First-principles data

When monoclinic Ni₅Pd₂IrSi₈ (Pm) (+1.5% [100] uniaxial strain) is calculated with r2SCAN+SOC, the calculated energy gap is 0.00 eV.
When tetragonal CuNi (P4/nmm) is calculated with GGA-PBEsol, the enthalpy of formation is 0.01 eV/atom.